When VPd3Ni2SiGe2 [Pm] (-2.4% biaxial strain in the (001) plane) is calculated with DFT-PBEsol, the maximum first-shell bond length around palladium is 3.247 angstrom and the strain component in the direction normal to (001) is 3.470 %.